First-principles data

| formula | space group | functional | result |
|---|---|---|---|
| orthorhombic BaLa3Al2 | Pmc21 | r2SCAN | width of hyperbolic range 0.00 eV; mean interband ε2 from 800 to 2500 nm 42 |
| triclinic CsCuFeF6 | P1 | r2SCAN+U | distance to the next valence band of its spin 0.02 eV |
| tetragonal LaAg2As2 | I4/mmm | r2SCAN | resistivity times mean free path along worst axis 28.6 ×10⁻¹⁶ Ω m² |
| monoclinic La12Co5Ni | C2/m | r2SCAN+rVV10 | resistivity times mean free path along worst axis 31.6 ×10⁻¹⁶ Ω m²; spin polarisation of current -4 % |